Computed values

crystal	symmetry	system	method	remark	result
Au	Fm-3m	free-standing 0.48 nm thick (111) film, 2 atomic layers, 300 K, current along [1-21]	PBEsol on rescaled r²SCAN geometries	not checked against measurements	G_ball/W 5.72 G₀/nm; Sharvin conductance per unit area 0.940 ×10¹⁵ S/m²; ratio of ballistic conductance per cross-sectional area to that of the bulk 1.06; CRTA conductivity divided by the bulk value at identical τ 1.06
copper	Fm-3m, cubic	suspended (100)-oriented film, 1.07 nm in thickness,, 6 ML, T = 300 K, I ∥ [011]	DFT (r2SCAN)	not checked against measurements	ballistic Landauer conductance per unit width at μ − EF = -0.2 eV 15.5 G₀/nm; ballistic Landauer conductance per unit width at μ − EF = -0.1 eV 15.6 G₀/nm; ballistic Landauer conductance per unit width at μ − EF = +0.1 eV 15.9 G₀/nm; ballistic Landauer conductance per unit width at μ − EF = +0.2 eV 16.2 G₀/nm
molybdenum disilicide	I4/mmm, tetragonal	suspended (110)-oriented film, 1.13 nm in thickness,, 5 atomic planes, ordered array of 5.6 F adatoms per nm² on the upper surface, at 300 K, current flow in the [1-1-1] direction	DFT (r2SCAN)	not checked against measurements	G_ball/W 3.85 G₀/nm; Sharvin conductance per unit area 0.263 ×10¹⁵ S/m²; ratio of ballistic conductance per cross-sectional area to that of the bulk 1.95; CRTA conductivity divided by the bulk value at identical τ 1.24; fraction of the adsorbate-free film's ballistic conductance along the same lattice direction 0.838
rhodium	Fm-3m, cubic	suspended (110)-oriented film, 0.94 nm in thickness,, 7 ML, T = 300 K, I ∥ [001]	RPBE on rescaled r²SCAN geometries	not checked against measurements; functionals differ widely on its moments	G_ball/W 18.9 G₀/nm; Sharvin conductance per unit area 1.54 ×10¹⁵ S/m²; ratio of ballistic conductance per cross-sectional area to that of the bulk 0.660; CRTA conductivity divided by the bulk value at identical τ 0.395
ruthenium	P6_3/mmc, hexagonal	suspended (10-10)-oriented film, 1.17 nm in thickness,, 10 atomic layers thick, both Ru surface layers 0.78 Å above the subsurface layer as cut, current in the [1-210] direction at 300 K	DFT (r2SCAN)	not checked against measurements; magnetic here, unlike the bulk, perhaps spuriously; functionals differ widely on its moments	G_ball/W 20.8 G₀/nm; Sharvin conductance per unit area 1.38 ×10¹⁵ S/m²; ratio of ballistic conductance per cross-sectional area to that of the bulk 0.944; CRTA conductivity divided by the bulk value at identical τ 0.729; majority-spin ballistic conductance fraction G_maj/(G_maj + G_min) 53 %
tungsten	Im-3m, cubic	suspended (110)-oriented film, 0.67 nm in thickness,, 3 atomic planes, ordered array of 7 O adatoms per nm² on the upper surface, at 300 K, current flow in the [001] direction	DFT (r2SCAN)	not checked against measurements	G_ball/W 7.78 G₀/nm; Sharvin conductance per unit area 0.896 ×10¹⁵ S/m²; ratio of ballistic conductance per cross-sectional area to that of the bulk 1.02; CRTA conductivity divided by the bulk value at identical τ 0.629; fraction of the adsorbate-free film's ballistic conductance along the same lattice direction 0.705
ruthenium aluminide	Pm-3m, cubic	suspended (100)-oriented film, 1.04 nm in thickness,, thickness 7 atomic layers, two Al-terminated surfaces, T = 300 K, I ∥ [011]	DFT (r2SCAN)	not checked against measurements	ballistic Landauer conductance per unit width at μ − EF = -0.2 eV 13.9 G₀/nm; ballistic Landauer conductance per unit width at μ − EF = -0.1 eV 12.1 G₀/nm; ballistic Landauer conductance per unit width at μ − EF = +0.1 eV 9.06 G₀/nm; ballistic Landauer conductance per unit width at μ − EF = +0.2 eV 8.29 G₀/nm
cobalt aluminide	Pm-3m, cubic	suspended (100)-oriented film, 2.96 nm in thickness,, thickness 21 atomic layers, two Al-terminated surfaces, T = 300 K, I ∥ [011]	r²SCAN on rescaled PBEsol geometries	not checked against measurements; a lower magnetic state may have been missed	ballistic Landauer conductance per unit width at μ − EF = -0.2 eV 16.3 G₀/nm; ballistic Landauer conductance per unit width at μ − EF = -0.1 eV 16.3 G₀/nm; ballistic Landauer conductance per unit width at μ − EF = +0.1 eV 18.4 G₀/nm; ballistic Landauer conductance per unit width at μ − EF = +0.2 eV 24.2 G₀/nm
cobalt disilicide	Fm-3m, cubic	suspended (111)-oriented film, 1.23 nm in thickness,, 12-atomic-layer slab, both surfaces Si-terminated, unrelaxed spacing of 0.77 Å to the subsurface Co layer, ordered H adlayer (8.2 atoms/nm²) on the top surface, T = 300 K, transport along [1-21]	DFT (r2SCAN)	not checked against measurements	ballistic Landauer conductance per unit width at μ − EF = -0.2 eV 11.2 G₀/nm; ballistic Landauer conductance per unit width at μ − EF = -0.1 eV 11.7 G₀/nm; ballistic Landauer conductance per unit width at μ − EF = +0.1 eV 10.6 G₀/nm; ballistic Landauer conductance per unit width at μ − EF = +0.2 eV 10.0 G₀/nm
copper dialuminide	I4/mcm, tetragonal	suspended (110)-oriented film, 2.26 nm in thickness,, 21 atomic layers, symmetric Al termination, as-cut d12 = 1.35 Å to the subsurface Al layer, T = 300 K, I ∥ [1-1-1]	PBEsol on rescaled r²SCAN geometries	not checked against measurements	G_ball/W 23.4 G₀/nm; Sharvin conductance per unit area 0.801 ×10¹⁵ S/m²; ratio of ballistic conductance per cross-sectional area to that of the bulk 0.815; CRTA conductivity divided by the bulk value at identical τ 0.633
iridium	Fm-3m, cubic	suspended (100)-oriented film, 1.16 nm in thickness,, 6 atomic planes, ordered array of 6.7 H adatoms per nm² on the upper surface, at 300 K, current flow in the [011] direction	PBEsol on rescaled r²SCAN geometries	not checked against measurements	ballistic Landauer conductance per unit width at μ − EF = -0.2 eV 21.4 G₀/nm; ballistic Landauer conductance per unit width at μ − EF = -0.1 eV 20.0 G₀/nm; ballistic Landauer conductance per unit width at μ − EF = +0.1 eV 19.4 G₀/nm; ballistic Landauer conductance per unit width at μ − EF = +0.2 eV 20.2 G₀/nm
MoP	P-6m2	free-standing 3.08 nm thick (10-10) film, 22 atomic layers, unlike faces with the top one P-terminated, 300 K, current along [0001]	PBEsol + non-self-consistent spin-orbit coupling on rescaled r²SCAN geometries	not checked against measurements	ballistic Landauer conductance per unit width at μ − EF = -0.2 eV 25.2 G₀/nm; ballistic Landauer conductance per unit width at μ − EF = -0.1 eV 23.5 G₀/nm; ballistic Landauer conductance per unit width at μ − EF = +0.1 eV 22.6 G₀/nm; ballistic Landauer conductance per unit width at μ − EF = +0.2 eV 21.8 G₀/nm
Al3Ti	I4/mmm	free-standing 0.64 nm thick (001) film, D022 structure, 3 atomic layers, both faces Al-terminated, 300 K, current along [010]	RPBE on rescaled r²SCAN geometries	not checked against measurements	ballistic Landauer conductance per unit width at μ − EF = -0.2 eV 3.06 G₀/nm; ballistic Landauer conductance per unit width at μ − EF = -0.1 eV 3.51 G₀/nm; ballistic Landauer conductance per unit width at μ − EF = +0.1 eV 5.92 G₀/nm; ballistic Landauer conductance per unit width at μ − EF = +0.2 eV 5.82 G₀/nm
nickel monosilicide	Pnma, orthorhombic	suspended (010)-oriented film, 3 nm in thickness,, 18 ML, T = 300 K, I ∥ [001]	RPBE on rescaled r²SCAN geometries	not checked against measurements	G_ball/W 15.5 G₀/nm; Sharvin conductance per unit area 0.394 ×10¹⁵ S/m²; ratio of ballistic conductance per cross-sectional area to that of the bulk 0.804; CRTA conductivity divided by the bulk value at identical τ 0.556
scandium trialuminide	Pm-3m, cubic	suspended (100)-oriented film, 1.84 nm in thickness,, thickness 9 atomic layers, two Al-terminated surfaces, T = 300 K, I ∥ [010]	RPBE on rescaled r²SCAN geometries	not checked against measurements	ballistic Landauer conductance per unit width at μ − EF = -0.2 eV 13.5 G₀/nm; ballistic Landauer conductance per unit width at μ − EF = -0.1 eV 12.5 G₀/nm; ballistic Landauer conductance per unit width at μ − EF = +0.1 eV 10.9 G₀/nm; ballistic Landauer conductance per unit width at μ − EF = +0.2 eV 11.7 G₀/nm
IrAl	Pm-3m	free-standing 1.12 nm thick (111) film, 13 atomic layers, both faces Al-terminated, 300 K, current along [10-1]	PBEsol on rescaled r²SCAN geometries	not checked against measurements	G_ball/W 7.53 G₀/nm; Sharvin conductance per unit area 0.520 ×10¹⁵ S/m²; ratio of ballistic conductance per cross-sectional area to that of the bulk 1.62; CRTA conductivity divided by the bulk value at identical τ 1.23
AlMo3	Pm-3n, cubic	suspended (100)-oriented film, 0.19 nm in thickness,, 1 atomic layer, both faces Al/Mo-terminated, 300 K, current along the less conductive in-plane <100> axis	DFT (r2SCAN)	not checked against measurements; magnetic here, unlike the bulk, perhaps spuriously; functionals differ widely on its moments	ballistic Landauer conductance per unit width at μ − EF = -0.2 eV 1.37 G₀/nm; ballistic Landauer conductance per unit width at μ − EF = -0.1 eV 1.51 G₀/nm; ballistic Landauer conductance per unit width at μ − EF = +0.1 eV 1.69 G₀/nm; ballistic Landauer conductance per unit width at μ − EF = +0.2 eV 1.70 G₀/nm
niobium arsenide	I4_1md, tetragonal	suspended (001)-oriented film, 0.59 nm in thickness,, asymmetric slab of 4 atomic layers, Nb-terminated top surface, T = 300 K, transport along the lower-conductivity in-plane <100> direction	PBEsol on rescaled r²SCAN geometries	not checked against measurements	G_ball/W 3.99 G₀/nm; Sharvin conductance per unit area 0.529 ×10¹⁵ S/m²; ratio of ballistic conductance per cross-sectional area to that of the bulk 9.73; CRTA conductivity divided by the bulk value at identical τ 5.04; majority-spin ballistic conductance fraction G_maj/(G_maj + G_min) 51 %
molybdenum	Im-3m, cubic	suspended (110)-oriented film, 1.12 nm in thickness,, 5 atomic planes, ordered array of 7.1 Cl adatoms per nm² on the upper surface, at 300 K, current flow in the [1-1-1] direction	PBEsol on rescaled r²SCAN geometries	not checked against measurements; the adsorbed atoms are so close that they probably repel and overlap	G_ball/W 14.8 G₀/nm; Sharvin conductance per unit area 1.04 ×10¹⁵ S/m²; ratio of ballistic conductance per cross-sectional area to that of the bulk 0.804; CRTA conductivity divided by the bulk value at identical τ 0.545; fraction of the adsorbate-free film's ballistic conductance along the same lattice direction 0.730
silver	Fm-3m, cubic	suspended (111)-oriented film, 0.71 nm in thickness,, 3 ML, T = 300 K, I ∥ [1-21]	RPBE on rescaled r²SCAN geometries	not checked against measurements	G_ball/W 8.14 G₀/nm; Sharvin conductance per unit area 0.865 ×10¹⁵ S/m²; ratio of ballistic conductance per cross-sectional area to that of the bulk 1.04; CRTA conductivity divided by the bulk value at identical τ 1.02
nickel monoaluminide	Pm-3m, cubic	suspended (111)-oriented film, 1.73 nm in thickness,, thickness 21 atomic layers, two Al-terminated surfaces, T = 300 K, I ∥ [10-1]	PBEsol on rescaled r²SCAN geometries	not checked against measurements	G_ball/W 16.1 G₀/nm; Sharvin conductance per unit area 0.721 ×10¹⁵ S/m²; ratio of ballistic conductance per cross-sectional area to that of the bulk 0.699; CRTA conductivity divided by the bulk value at identical τ 0.601
tungsten disilicide	I4/mmm, tetragonal	suspended (001)-oriented film, 1.95 nm in thickness,, 15 atomic planes, Si termination top and bottom, bulk-truncated d12(Si–W) = 1.29 Å, 300 K, I ∥ [110]	PBEsol on rescaled r²SCAN geometries	not checked against measurements	G_ball/W 6.55 G₀/nm; Sharvin conductance per unit area 0.260 ×10¹⁵ S/m²; ratio of ballistic conductance per cross-sectional area to that of the bulk 1.89; CRTA conductivity divided by the bulk value at identical τ 1.39
PtSi	Pnma	free-standing 1.12 nm thick (100) film, 16 atomic layers, both faces Si-terminated and cut 0.96 Å above the next Pt layer, 300 K, current along [010]	DFT (r2SCAN)	not checked against measurements	ballistic Landauer conductance per unit width at μ − EF = -0.2 eV 6.45 G₀/nm; ballistic Landauer conductance per unit width at μ − EF = -0.1 eV 6.24 G₀/nm; ballistic Landauer conductance per unit width at μ − EF = +0.1 eV 6.06 G₀/nm; ballistic Landauer conductance per unit width at μ − EF = +0.2 eV 5.79 G₀/nm
palladium silicide	P-62m, hexagonal	suspended (11-20)-oriented film, 0.32 nm in thickness,, 5 atomic planes, asymmetric terminations, upper surface ending in Pd and cut 0.44 Å above the next Pd plane, 300 K, current parallel to [1-100]	PBEsol + non-self-consistent spin-orbit coupling on rescaled r²SCAN geometries	not checked against measurements	G_ball/W 1.93 G₀/nm; Sharvin conductance per unit area 0.466 ×10¹⁵ S/m²; ratio of ballistic conductance per cross-sectional area to that of the bulk 1.36; CRTA conductivity divided by the bulk value at identical τ 0.722
cobalt	P6_3/mmc, hexagonal	suspended (11-20)-oriented film, 0.49 nm in thickness,, 4 ML, T = 300 K, I ∥ [1-100]	RPBE on rescaled PBEsol geometries	not checked against measurements	G_ball/W 6.66 G₀/nm; Sharvin conductance per unit area 1.03 ×10¹⁵ S/m²; ratio of ballistic conductance per cross-sectional area to that of the bulk 0.991; CRTA conductivity divided by the bulk value at identical τ 1.07; majority-spin ballistic conductance fraction G_maj/(G_maj + G_min) 53 %
Ru2Si	Pnma	free-standing 0.62 nm thick (001) film, 10 atomic layers, both faces Si-terminated and cut 0.24 Å above the next Ru layer, 300 K, current along [010]	DFT (r2SCAN)	not checked against measurements	ballistic Landauer conductance per unit width at μ − EF = -0.2 eV 5.29 G₀/nm; ballistic Landauer conductance per unit width at μ − EF = -0.1 eV 4.58 G₀/nm; ballistic Landauer conductance per unit width at μ − EF = +0.1 eV 5.73 G₀/nm; ballistic Landauer conductance per unit width at μ − EF = +0.2 eV 6.60 G₀/nm